Calculated properties

When Ti on In's site in zinc-blende InP [F-43m] (charge +1) is calculated with r²SCAN, the interatomic separation r(Ti-P) for the 4 P atoms closest to Ti is 2.42 angstrom and the Ti–P stretching force constant for the 4 nearest P neighbors is 6.7 eV/Å².